Simulation summary

BaZnS₂ (Pnma), (001) face
functional: r²SCAN
surface energy: 0.59 J m⁻²

ZrFe₄Si₂ (Pnnm), (121) face
functional: r²SCAN
surface energy: 2.17 J m⁻²

eta2-CuAl (C2/m), (31-3) surface
functional: r²SCAN
surface energy: 1.41 J m⁻²

Ca₅Hg₃ (I4/mcm), (001) face
functional: r²SCAN
surface energy: 0.54 J m⁻²

CuGeAs₂ (I-42d), (001) face
functional: r²SCAN
surface energy: 0.73 J m⁻²

Ba₃La₄O₉ (R3), (01-15) face
functional: r²SCAN
surface energy: 0.76 J m⁻²

ScHf₆N₈ (Fm-3m), (100) face
functional: r²SCAN
surface energy: 1.61 J m⁻²

UNiAs₂ (P4/nmm), (201) face
functional: r²SCAN
remark: perhaps lowered by a distortion
surface energy: 1.19 J m⁻²

SrGaGe (P63/mmc), (11-28) surface
functional: r²SCAN
surface energy: 0.70 J m⁻²

KBiF₄ (P4/mmm), (110) face
functional: r²SCAN
surface energy: 0.30 J m⁻²

Fe₈Co₂Ga (C2/m), (10-1) face
functional: r²SCAN
surface energy: 2.29 J m⁻²

Y₂MgNi₁₆ (R3m), (10-11) face
functional: r²SCAN
surface energy: 1.99 J m⁻²

Nb₂Mo (I4/mmm), (114) face
functional: r²SCAN
surface energy: 2.76 J m⁻²

Sc₃Ga₄ (Immm), (112) face
functional: PBEsol
surface energy: 1.24 J m⁻²

FeSbTe (P2₁/c), (001) face
functional: r²SCAN
surface energy: 0.52 J m⁻²

Ti₈W₇ (P4₂/mnm), (001) face
functional: r²SCAN
surface energy: 2.43 J m⁻²